Simulation summary

Compound, Symmetry, Method, Result
monoclinic BaGa2O4, "C2, no. 5", r2SCAN shifted to the HSE06 gap, refractive index in the long-wavelength limit 1.71; high-frequency dielectric constant 2.91; real part of the complex refractive index at 589 nm 1.73; birefringence in the long-wavelength limit 0.051; birefringence Δn at 589 nm 0.052; Abbe number 40
Li2CaZrSe4, P2/m, r2SCAN shifted to the HSE06 gap, refractive index in the long-wavelength limit 2.67; high-frequency dielectric constant 7.12; real part of the complex refractive index at 589 nm 2.96; birefringence in the long-wavelength limit 0.220; birefringence Δn at 589 nm 0.363; direct absorption onset at α = 1 μm⁻¹ 1.50 eV
triclinic LiMnCl4, "P-1, no. 2", r2SCAN+U+rVV10 shifted to the HSE06 gap, refractive index in the long-wavelength limit 1.96; high-frequency dielectric constant 3.86; real part of the complex refractive index at 589 nm 2.12; birefringence in the long-wavelength limit 0.312; birefringence Δn at 589 nm 0.431; direct absorption onset at α = 1 μm⁻¹ 2.46 eV
monoclinic BaCa(HPO4)2, "P21/c, no. 14", r2SCAN shifted to the HSE06 gap, refractive index in the long-wavelength limit 1.64; high-frequency dielectric constant 2.70; real part of the complex refractive index at 589 nm 1.65; birefringence in the long-wavelength limit 0.020; birefringence Δn at 589 nm 0.020; Abbe number 77
tetragonal MnInWO6, "P42nm, no. 102", r2SCAN+U shifted to the HSE06 gap, refractive index in the long-wavelength limit 2.29; high-frequency dielectric constant 5.24; real part of the complex refractive index at 589 nm 2.47; birefringence in the long-wavelength limit 0.210; birefringence Δn at 589 nm 0.303; direct absorption onset at α = 1 μm⁻¹ 2.39 eV
triclinic Sr4Nb2O9, "P1, no. 1", r2SCAN shifted to the HSE06 gap, refractive index in the long-wavelength limit 1.90; high-frequency dielectric constant 3.60; real part of the complex refractive index at 589 nm 1.93; birefringence in the long-wavelength limit 0.041; birefringence Δn at 589 nm 0.046; Abbe number 34
monoclinic SrGa2O4, "P21, no. 4", r2SCAN shifted to the HSE06 gap, refractive index in the long-wavelength limit 1.74; high-frequency dielectric constant 3.01; real part of the complex refractive index at 589 nm 1.76; birefringence in the long-wavelength limit 0.028; birefringence Δn at 589 nm 0.029; Abbe number 42
triclinic C15H9BrN2O3S, "P-1, no. 2", r2SCAN+rVV10 shifted to the HSE06 gap, refractive index in the long-wavelength limit 1.94; high-frequency dielectric constant 3.75; real part of the complex refractive index at 589 nm 2.05; birefringence in the long-wavelength limit 0.359; birefringence Δn at 589 nm 0.432; Abbe number 9.6
KAgHF6, P1, r2SCAN shifted to the HSE06 gap, refractive index in the long-wavelength limit 1.72; high-frequency dielectric constant 2.97; real part of the complex refractive index at 589 nm 1.82; birefringence in the long-wavelength limit 0.129; birefringence Δn at 589 nm 0.122; direct absorption onset at α = 1 μm⁻¹ 2.58 eV
orthorhombic CsRbLiI3, "Cmcm, no. 63", r2SCAN+rVV10 shifted to the HSE06 gap, refractive index in the long-wavelength limit 1.80; high-frequency dielectric constant 3.22; real part of the complex refractive index at 589 nm 1.84; birefringence in the long-wavelength limit 0.013; birefringence Δn at 589 nm 0.015; Abbe number 27
rhombohedral Na3LiZr3Se8, "R-3m, no. 166", r2SCAN shifted to the HSE06 gap, refractive index in the long-wavelength limit 2.84; high-frequency dielectric constant 8.06; real part of the complex refractive index at 589 nm 3.22; birefringence in the long-wavelength limit 0.458; birefringence Δn at 589 nm 0.605; direct absorption onset at α = 1 μm⁻¹ 1.27 eV
monoclinic Ba2CaCuMo2F14, "C2/c, no. 15", r2SCAN+U shifted to the HSE06 gap, refractive index in the long-wavelength limit 1.60; high-frequency dielectric constant 2.56; real part of the complex refractive index at 589 nm 1.67; birefringence in the long-wavelength limit 0.032; birefringence Δn at 589 nm 0.105; direct absorption onset at α = 1 μm⁻¹ 2.40 eV
La2BiH3, C2/m, r2SCAN shifted to the HSE06 gap, refractive index in the long-wavelength limit 3.56; high-frequency dielectric constant 12.7; real part of the complex refractive index at 589 nm 3.97; birefringence in the long-wavelength limit 0.132; birefringence Δn at 589 nm 1.575; direct absorption onset at α = 1 μm⁻¹ 1.12 eV
monoclinic Zn(O2)F2, "P2/c, no. 13", r2SCAN+rVV10 shifted to the HSE06 gap, refractive index in the long-wavelength limit 1.46; high-frequency dielectric constant 2.15; real part of the complex refractive index at 589 nm 1.48; birefringence in the long-wavelength limit 0.096; birefringence Δn at 589 nm 0.095; Abbe number 49
orthorhombic FeAl2TeO8, "Cmmm, no. 65", r2SCAN+U shifted to the HSE06 gap, refractive index in the long-wavelength limit 2.15; high-frequency dielectric constant 4.62; real part of the complex refractive index at 589 nm 2.24; birefringence in the long-wavelength limit 0.270; birefringence Δn at 589 nm 0.336; Abbe number 15
tetragonal YNbO4, "I41/amd, no. 141", r2SCAN shifted to the HSE06 gap, refractive index in the long-wavelength limit 1.95; high-frequency dielectric constant 3.80; real part of the complex refractive index at 589 nm 1.98; birefringence in the long-wavelength limit 0.140; birefringence Δn at 589 nm 0.150; Abbe number 40
monoclinic Rb3Ba2UO6, "C2/m, no. 12", r2SCAN+U shifted to the HSE06 gap, refractive index in the long-wavelength limit 1.84; high-frequency dielectric constant 3.39; real part of the complex refractive index at 589 nm 1.88; birefringence in the long-wavelength limit 0.052; birefringence Δn at 589 nm 0.058; Abbe number 33
trigonal Cs3CaHg2F9, "P-3m1, no. 164", r2SCAN shifted to the HSE06 gap, refractive index in the long-wavelength limit 1.61; high-frequency dielectric constant 2.58; real part of the complex refractive index at 589 nm 1.62; birefringence in the long-wavelength limit 0.003; birefringence Δn at 589 nm 0.005; Abbe number 44
Rb2PbSnCl6, P21/c, r2SCAN+rVV10 shifted to the HSE06 gap, refractive index in the long-wavelength limit 1.96; high-frequency dielectric constant 3.83; real part of the complex refractive index at 589 nm 2.07; birefringence in the long-wavelength limit 0.025; birefringence Δn at 589 nm 0.023; direct absorption onset at α = 1 μm⁻¹ 2.78 eV
orthorhombic Y4CrOS6, "Pmn21, no. 31", r2SCAN shifted to the HSE06 gap, refractive index in the long-wavelength limit 2.48; high-frequency dielectric constant 6.16; real part of the complex refractive index at 589 nm 2.63; birefringence in the long-wavelength limit 0.068; birefringence Δn at 589 nm 0.101; direct absorption onset at α = 1 μm⁻¹ 2.22 eV
CuAsO4, C2/c, r2SCAN shifted to the HSE06 gap, refractive index in the long-wavelength limit 2.11; high-frequency dielectric constant 4.43; real part of the complex refractive index at 589 nm 2.28; birefringence in the long-wavelength limit 0.271; birefringence Δn at 589 nm 0.305; direct absorption onset at α = 1 μm⁻¹ 2.93 eV
BiHgSbS4, C2/m, r2SCAN+rVV10 shifted to the HSE06 gap, refractive index in the long-wavelength limit 3.16; high-frequency dielectric constant 9.99; real part of the complex refractive index at 589 nm 3.68; birefringence in the long-wavelength limit 0.217; birefringence Δn at 589 nm 0.337; direct absorption onset at α = 1 μm⁻¹ 2.25 eV
monoclinic Na3Tm2SbTe6, "C2/m, no. 12", r2SCAN+rVV10 shifted to the HSE06 gap, refractive index in the long-wavelength limit 2.95; high-frequency dielectric constant 8.70; real part of the complex refractive index at 589 nm 3.54; birefringence in the long-wavelength limit 0.267; birefringence Δn at 589 nm 0.559; direct absorption onset at α = 1 μm⁻¹ 2.43 eV
LiAlPo2, I-42d, r2SCAN shifted to the HSE06 gap + SOC, refractive index in the long-wavelength limit 2.76; high-frequency dielectric constant 7.60; real part of the complex refractive index at 589 nm 3.25; birefringence in the long-wavelength limit 0.044; birefringence Δn at 589 nm 0.090; direct absorption onset at α = 1 μm⁻¹ 1.43 eV